First-principles data

r2SCAN+rVV10 predicts that indium gallium selenide (InGaSe2) in #186 (remark: without LO-TO splitting) has a maximum zone-center phonon frequency (no LO-TO splitting) of 270 1/cm.
GFN1-xTB (tight binding) gives Si6Ge5Sn in #156 ([0001] axis strained uniaxially by -1%) a calculated band-gap energy of 0.00 eV.